Computed values

formula	space group	theory	V/N [Å^3/atom]
Cu2ZnSnSTe3	Cm	r²SCAN	26.2